DFT results

HSEsol gives cobalt nickel boride (Co₇NiB₈) (space group Pm, no. 6) a density of states within about 0.4 eV of the Fermi level of 0.169 states/eV per atom. r2SCAN gives a neutral Sn_Ru center in Ti₃Ru₂Sn₃ intermetallic (space group P6̄2m, no. 189) (24-atom cell) a density of states within about 0.4 eV of the Fermi level of 0.600 states/eV per atom. HSE06 gives a neutral Si-on-Co antisite (site 2 of 2) in RuCo3Si8 (space group Fmmm) (24-atom cell) a density of states within about 0.4 eV of the Fermi level of 0.225 states/eV per atom. HSE06 predicts that a neutral Ir vacancy (site 2 of 5) in CrIr5 (space group Amm2) (36-atom cell) has a density of states within about 0.4 eV of the Fermi level of 0.693 states/eV per atom. HSEsol predicts that tantalum titanium vanadium carbide (Ta₃Ti₂V₂C₇) (space group R3̄m, no. 166) has a density of states within about 0.4 eV of the Fermi level of 0.259 states/eV per atom. PBEsol predicts that Sn₇Ge₄Si (space group P3m1, no. 156) has a density of states within about 0.4 eV of the Fermi level of 0.136 states/eV per atom. r2SCAN predicts that iron carbide (Fe₃C) (space group Pnma, no. 62) has a density of states within about 0.4 eV of the Fermi level of 0.575 states/eV per atom, a spin polarisation near the Fermi level of -39.50 % and a largest spin moment on one atom of 2.308 μB. HSE03 gives MgHfPd2 (space group P63/mmc) a density of states within about 0.4 eV of the Fermi level of 0.516 states/eV per atom. LDA predicts that Nb₆IrAu intermetallic (space group Pm3̄, no. 200) has a density of states within about 0.4 eV of the Fermi level of 0.936 states/eV per atom. LDA predicts that an In_W center in niobium tungsten telluride (NbWTe₄) (space group P3̄m1, no. 164) (1 in 6) has a density of states within about 0.4 eV of the Fermi level of 0.689 states/eV per atom. BEEF-vdW gives a neutral V_Cu center in Hf₄CuZn intermetallic (space group P4/mcc, no. 124) (24-atom cell) a density of states within about 0.4 eV of the Fermi level of 1.063 states/eV per atom. HSE06 gives nickel platinum silicide (Ni₅Pt₃Si₄) (space group I4̄2m, no. 121) a density of states within about 0.4 eV of the Fermi level of 0.278 states/eV per atom, a shear modulus (Hill average) of 67.00 GPa, a Young's modulus (Hill average) of 180.7 GPa, a highest zone-centre vibration of the computed cell of 436.9 cm⁻¹, an energy of mixing from Pt2Si and Ni2Si in the I4/mmm structure of -32.70 meV/atom and a Poisson's ratio (Hill average) of 0.349. r²SCAN+D3(BJ)-ATM+SOC predicts that scandium copper gallium silicide (ScCu₅Ga₆Si) (space group P1, no. 1) (middle pair) has a density of states within about 0.4 eV of the Fermi level of 0.250 states/eV per atom. SCAN predicts that a Ru_W center in WC-type WN (1 in 18) has a density of states within about 0.4 eV of the Fermi level of 0.433 states/eV per atom. PBEsol gives a neutral Ge vacancy in Si4C3Ge (space group Pmn21) (32-atom cell) a density of states within about 0.4 eV of the Fermi level of 0.122 states/eV per atom. PBEsol gives a neutral Sc_Sb center in scandium gallium antimonide (Sc₁₀Ga₃Sb₃) (space group P6̄2m, no. 189) (32-atom cell) a density of states within about 0.4 eV of the Fermi level of 0.942 states/eV per atom.